Simulation summary

Crystal & Symmetry & Method & Density [g/cm³] & Energy above competing phases [meV/atom] & Cohesive energy [eV/atom] \\
\hline
La6IrO12 & R-3 & r²SCAN & 6.64 & -12 & 6.54 \\
Pb₇GdTh₇CmCl₄₈ & P3 & r²SCAN+rVV10 & 4.36 & 84 & 4.29 \\